Compound; System; Functional; Remark; Result
amorphous Ga-Zn oxide (Ga:Zn = 1:1); O atom (neighbours Ga at 1.83 Å (which has 4 O), Ga at 1.88 Å (4 O), Ga at 1.90 Å (4 O)), defect-free, quenched sample 6, 1 eV broadening, energy scale calibrated to ZnO's measured peak; r²SCAN with a full core hole; "not checked against measurements; a learned potential made the glass"; "peak cross-section of the O K-edge absorption (1st of 3 peaks) 1.03 Mb; peak cross-section of the O K-edge absorption (2nd of 3 peaks) 0.78 Mb; peak cross-section of the O K-edge absorption (3rd of 3 peaks) 0.97 Mb"
a-InZnO (In:Zn = 2:1); O atom (neighbours Zn at 2.07 Å (which has 4 O), In at 2.12 Å (5 O), In at 2.14 Å (6 O), In at 2.15 Å (5 O)), defect-free, quenched sample 4, 1 eV broadening, energy scale calibrated to ZnO's measured peak; r²SCAN with half a core hole; "not checked against measurements; a learned potential made the glass"; "peak cross-section of the O K-edge absorption (1st of 3 peaks) 0.97 Mb; peak cross-section of the O K-edge absorption (2nd of 3 peaks) 0.97 Mb; peak cross-section of the O K-edge absorption (3rd of 3 peaks) 0.91 Mb"
amorphous mixed oxide of indium, gallium and zinc in the atomic proportions 1:4:1; "O atom (neighbours Ga at 1.88 Å (which has 4 O), Ga at 1.95 Å (5 O), Ga at 1.95 Å (4 O); 3.85 Å from the defect) at an O vacancy (charge 0; the missing O was bonded to 2 Ga and 1 Zn; nearest metals Ga at 1.5 Å, Ga at 1.6 Å, Zn at 2.7 Å, Ga at 3.0 Å and Ga at 3.5 Å), 1 eV broadening, energy scale calibrated to ZnO's measured peak"; r²SCAN with half a core hole; "not checked against measurements; a learned potential made the glass"; peak cross-section of the O K-edge absorption (the only peak) 1.41 Mb
amorphous mixed oxide of indium, gallium and zinc in the atomic proportions 3:2:1; "O atom (neighbours Ga at 1.93 Å (which has 4 O), Zn at 1.97 Å (4 O), Ga at 2.00 Å (4 O), In at 2.21 Å (5 O); 2.47 Å from the defect) at an O vacancy (charge +2; the missing O was bonded to 2 In, 1 Ga and 1 Zn; nearest metals Ga at 2.0 Å, In at 2.1 Å, Zn at 2.2 Å, In at 2.2 Å and In at 3.4 Å), 1 eV broadening, energy scale calibrated to ZnO's measured peak"; LAK with a full core hole on r²SCAN geometries; "not checked against measurements; a learned potential made the glass"; peak cross-section of the O K-edge absorption (the only peak) 1.49 Mb
amorphous mixed oxide of indium, gallium and zinc in the atomic proportions 3:1:1; O atom (neighbours Ga at 1.85 Å (which has 5 O), Ga at 1.95 Å (6 O), In at 2.16 Å (5 O)), defect-free, quenched sample 8, 1 eV broadening, energy scale calibrated to ZnO's measured peak; r²SCAN with half a core hole; "not checked against measurements; a learned potential made the glass"; "peak cross-section of the O K-edge absorption (1st of 4 peaks) 1.09 Mb; peak cross-section of the O K-edge absorption (2nd of 4 peaks) 0.94 Mb; peak cross-section of the O K-edge absorption (3rd of 4 peaks) 0.77 Mb; peak cross-section of the O K-edge absorption (4th of 4 peaks) 0.83 Mb"
a-GaZnO (Ga:Zn = 2:1); "O atom (of a hydroxyl; neighbours Ga at 1.89 Å (which has 4 O), Ga at 1.89 Å (4 O); H at 1.048 Å; 1.05 Å from the defect) at interstitial H (charge +1; as a hydroxyl; nearest metals Ga at 2.2 Å, Ga at 2.3 Å, Ga at 2.6 Å, Ga at 2.8 Å and Ga at 3.4 Å), 1 eV broadening, energy scale calibrated to ZnO's measured peak"; r²SCAN with a full core hole; "not checked against measurements; a learned potential made the glass"; "peak cross-section of the O K-edge absorption (1st of 2 peaks) 1.19 Mb; peak cross-section of the O K-edge absorption (2nd of 2 peaks) 1.20 Mb"
amorphous In-Ga-Zn oxide (In:Ga:Zn = 10:1:1); "O atom (neighbours Zn at 1.88 Å (which has 3 O), In at 2.18 Å (5 O), In at 2.29 Å (6 O), In at 2.36 Å (6 O); 2.85 Å from the defect) at an O vacancy (charge +2; the missing O was bonded to 2 In and 1 Zn; nearest metals In at 2.4 Å, Zn at 2.5 Å, In at 2.6 Å, In at 3.3 Å and In at 3.6 Å), 1 eV broadening, energy scale calibrated to ZnO's measured peak"; r²SCAN with a full core hole; "not checked against measurements; a learned potential made the glass; the structure isn't a minimum in HSE06; includes a lasting rearrangement of the glass"; "peak cross-section of the O K-edge absorption (1st of 2 peaks) 0.87 Mb; peak cross-section of the O K-edge absorption (2nd of 2 peaks) 0.90 Mb"
amorphous mixed oxide of indium, gallium and zinc in the atomic proportions 4:1:1; "O atom (neighbours Zn at 1.91 Å (which has 4 O), In at 2.07 Å (5 O), In at 2.15 Å (4 O); 3.46 Å from the defect) at an O vacancy (charge 0; the missing O was bonded to 3 In and 1 Zn; nearest metals In at 1.9 Å, In at 2.2 Å, Zn at 2.5 Å, In at 2.6 Å and Ga at 3.2 Å), 1 eV broadening, energy scale calibrated to ZnO's measured peak"; r²SCAN with a full core hole; "not checked against measurements; a learned potential made the glass"; "peak cross-section of the O K-edge absorption (1st of 3 peaks) 0.93 Mb; peak cross-section of the O K-edge absorption (2nd of 3 peaks) 0.84 Mb; peak cross-section of the O K-edge absorption (3rd of 3 peaks) 0.51 Mb"
amorphous In-Ga oxide (In:Ga = 1:1); O atom (neighbours In at 2.01 Å (which has 6 O), Ga at 2.02 Å (5 O), In at 2.26 Å (7 O), In at 2.29 Å (6 O)), defect-free, quenched sample 8, 1 eV broadening, energy scale calibrated to ZnO's measured peak; LAK with a full core hole on r²SCAN geometries; "not checked against measurements; a learned potential made the glass"; "peak cross-section of the O K-edge absorption (1st of 4 peaks) 0.90 Mb; peak cross-section of the O K-edge absorption (2nd of 4 peaks) 0.66 Mb; peak cross-section of the O K-edge absorption (3rd of 4 peaks) 0.68 Mb; peak cross-section of the O K-edge absorption (4th of 4 peaks) 0.70 Mb"
amorphous mixed oxide of indium, gallium and zinc in the atomic proportions 5:1:3; O atom (neighbours Zn at 1.90 Å (which has 4 O), Zn at 1.94 Å (4 O), Zn at 1.95 Å (4 O), In at 2.64 Å (6 O)), defect-free, quenched sample 6, 1 eV broadening, energy scale calibrated to ZnO's measured peak; LAK with a full core hole on r²SCAN geometries; "not checked against measurements; a learned potential made the glass"; "peak cross-section of the O K-edge absorption (1st of 4 peaks) 1.12 Mb; peak cross-section of the O K-edge absorption (2nd of 4 peaks) 0.83 Mb; peak cross-section of the O K-edge absorption (3rd of 4 peaks) 0.43 Mb; peak cross-section of the O K-edge absorption (4th of 4 peaks) 0.42 Mb"
underdense amorphous InGaZnO4 of density 5.24 g/cm³; "O atom (of a hydroxyl; neighbours Ga at 1.88 Å (which has 4 O), In at 2.18 Å (6 O); H at 0.969 Å; 0.97 Å from the defect) at interstitial H (charge +1; as a hydroxyl; nearest metals Ga at 2.4 Å, In at 2.6 Å, Zn at 2.7 Å, Ga at 2.9 Å and Zn at 3.4 Å), 1 eV broadening, energy scale calibrated to ZnO's measured peak"; LAK with a full core hole on r²SCAN geometries; "not checked against measurements; a learned potential made the glass"; "peak cross-section of the O K-edge absorption (1st of 3 peaks) 1.78 Mb; peak cross-section of the O K-edge absorption (2nd of 3 peaks) 0.81 Mb; peak cross-section of the O K-edge absorption (3rd of 3 peaks) 0.52 Mb"
amorphous mixed oxide of indium, gallium and zinc in the atomic proportions 2:2:1; "O atom (of a hydroxyl; neighbours Ga at 1.88 Å (which has 4 O), Ga at 1.96 Å (4 O); H at 0.991 Å; 0.99 Å from the defect) at interstitial H (charge +1; as a hydroxyl; nearest metals Ga at 2.4 Å, Ga at 2.4 Å, In at 2.9 Å, In at 3.1 Å and Ga at 3.1 Å), 1 eV broadening, energy scale calibrated to ZnO's measured peak"; LAK with a full core hole on r²SCAN geometries; "not checked against measurements; a learned potential made the glass"; "peak cross-section of the O K-edge absorption (1st of 2 peaks) 1.30 Mb; peak cross-section of the O K-edge absorption (2nd of 2 peaks) 1.22 Mb"